Calculated properties

HSE06 on r2SCAN geometries run on amorphous InGaZnO_x (In/Ga/Zn molar ratio 4/1/1), In atom (bonded to 5 O at 2.04 to 2.29 Å), quenched structure 4, no defects (remark: such values missed their lab check, which had only other elements; a learned potential made the glass; the sign means little, as η is near 1) finished: quadrupole coupling C_Q of ¹¹⁵In = 152 MHz
harmonic transition-state theory on rev-vdW-DF2 run on step Sc(N(CH3)2)* → Sc* + N(CH3)2* on the Al/Sc-terminated Al3Sc(111) surface (remark: this method missed its lab check on barriers) finished: log10 of the forward rate constant in s⁻¹ (200 °C) = -0.3, log10 of the forward rate constant in s⁻¹ (300 °C) = 2.1, log10 of the forward rate constant in s⁻¹ (400 °C) = 3.7, log10 of the backward rate constant in s⁻¹ (300 °C, per site at unit coverages) = 10.1
harmonic transition-state theory on rev-vdW-DF2 run on surface reaction MoOI3_ads → MoOI2_ads + I_ads on Mo(110) with 8.0 × 10¹⁴ cm⁻² of preadsorbed O, periodic surface cell of 1.12 square nanometres (remark: this method missed its lab check on clean surfaces' barriers; the layer rearranges into a higher form than its reference, and a lower one may exist; the barrier may be too high, as the path starts above the reactants' lowest state; the saddle has no imaginary mode on a rigid slab) finished: log10 of the forward rate constant in s⁻¹ (200 °C) = 6.2, log10 of the forward rate constant in s⁻¹ (300 °C) = 7.3, log10 of the forward rate constant in s⁻¹ (400 °C) = 8.1, log10 of the backward rate constant in s⁻¹ (300 °C, per site at unit coverages) = 5.1
HSE06 run on zinc-blende gallium monophosphide (space group F-43m), Si_i migration, path: the lowest for long-range travel, charge 0 (remark: a rival form or path lies close; not checked against measurements) finished: migration volume (positive if pressure raises the barrier) = -4.6 Å³, slope of the migration barrier with tensile biaxial strain in the (001) plane (minimum over orientations) = 8 meV/%, slope of the migration barrier with tensile biaxial strain in the (001) plane (maximum over orientations) = 71 meV/%, slope of the migration barrier with tensile strain under uniaxial stress along [110] (minimum over orientations) = -9 meV/%, slope of the migration barrier with tensile strain under uniaxial stress along [110] (maximum over orientations) = 51 meV/%